Computed values

When neutral Ge_Ni (next to 2 Co, 2 Ge, 2 Ni and 4 Si) in CoGeNi3Si3 (No. 6) (32-site supercell) is calculated with DFT-PBEsol, the average outward relaxation of the first-neighbor shell around the defect is 0.065 Å and the greatest distance moved by any host atom is 0.240 Å.
When S_Cl in a sheet of BrClGe4P2 (1 in every 4 substituted) is calculated with DFT-PBEsol (remark: doubtful), the WF is 5.4 eV.
We ran DFT (LDA) on neutral v_Sn in O4SiSn (No. 65) (24 atoms per supercell, pure elements as reference) (remark: doubtful: it includes the strain energy of another functional's geometry) and found that its formation energy is 9.8 eV.
We ran DFT (LDA) on the (110) surface of boron nitride (BN) (No. 216) (t_film = 9.0 Å) (remark: doubtful: it includes the strain energy of another functional's geometry) and found that its surface energy is 3.4 J/m².